crystal & symmetry & case & functional & remark & result \\
\hline
MgO (magnesium oxide) & - & O-site As (As_{O}) & r²SCAN & the spin is unsure & unpaired electrons (charge +5) 0.0; unpaired electrons (charge +4) 1; unpaired electrons (charge +3) 0.0; unpaired electrons (charge +2) 3; unpaired electrons (charge +1) 2; unpaired electrons (charge 0) 1 \\
α-Si3N4 & P31c & B on Si's site, on the 6c site with 4 N neighbours at a mean 1.73 Å & r²SCAN & the spin is unsure & unpaired electrons (charge +1) 2; unpaired electrons (charge 0) 1; unpaired electrons (charge -1) 0.0 \\
c-boron arsenide & - & Mo interstitial (Mo_{i}) & r²SCAN & the spin is unsure; a lower state may be missing & unpaired electrons (charge +2) 0.0; unpaired electrons (charge +1) 1; unpaired electrons (charge 0) 0.0; local moment on the Mo atom (charge +1, in its PAW sphere) 0.37 μB \\
ordered In0.125Al0.875N & Cm, no. 8 & N-site S (S_{N}), ordered alloy, Wyckoff position 2a, coordinated by 4 Al at an average distance of 1.94 Å & r²SCAN & - & unpaired electrons (charge +1) 0.0; unpaired electrons (charge 0) 1 \\
diamond (carbon) & - & W interstitial (W_{i}) & r²SCAN & the spin is unsure; a lower state may be missing & unpaired electrons (charge +2) 0.0; unpaired electrons (charge +1) 1; unpaired electrons (charge 0) 0.0; unpaired electrons (charge -1) 1; local moment on the W atom (charge +1, in its PAW sphere) 0.34 μB; local moment on the W atom (charge -1, in its PAW sphere) 0.58 μB \\
ZnInGaO4 (indium gallium zinc oxide) & R3m, no. 160 & Fe interstitial (Fe_{i}) & r²SCAN & a lower state may be missing; the guest may have taken a host atom's site & unpaired electrons (charge +3) 5; local moment on the Fe atom (charge +3, in its PAW sphere) 4.03 μB \\
ordered Sc0.125Al0.875N & Cm, no. 8 & Al-site W (W_{Al}), ordered alloy, Wyckoff position 2a, coordinated by 4 N at an average distance of 1.91 Å & r²SCAN & the spin is unsure & unpaired electrons (charge +3) 0.0; unpaired electrons (charge +2) 1; unpaired electrons (charge +1) 2; unpaired electrons (charge -1) 2; unpaired electrons (charge -2) 3; local moment on the W atom (charge +2, in its PAW sphere) 0.79 μB \\
2H-tungsten diselenide & - & W-site Ti (Ti_{W}) & r²SCAN+rVV10 & the spin is unsure & unpaired electrons (charge -1) 1; unpaired electrons (charge -2) 0.0; local moment on the Ti atom (charge -1, in its PAW sphere) 0.16 μB \\
wurtzite CdSe & P63mc & interstitial Co & r²SCAN+rVV10 & a lower state may be missing & unpaired electrons (charge +2) 3; unpaired electrons (charge +1) 2; local moment on the Co atom (charge +2, in its PAW sphere) 2.35 μB; local moment on the Co atom (charge +1, in its PAW sphere) 1.91 μB \\
tetragonal BaTiO3 & P4mm & Ni on Ba's site & r²SCAN & the perfect host is probably unstable at 0 K & unpaired electrons (charge +2) 2; unpaired electrons (charge +1) 1; unpaired electrons (charge -1) 1; local moment on the Ni atom (charge +2, in its PAW sphere) 0.95 μB; local moment on the Ni atom (charge +1, in its PAW sphere) 0.81 μB; local moment on the Ni atom (charge -1, in its PAW sphere) 0.92 μB \\
AlN (aluminum nitride) & - & Al-site Cd (Cd_{Al}) & r²SCAN & - & unpaired electrons (charge 0) 1; unpaired electrons (charge -1) 0.0 \\
wurtzite ZnO & P63mc & interstitial F & r²SCAN & a lower state may be missing & unpaired electrons (charge 0) 1; unpaired electrons (charge -1) 0.0 \\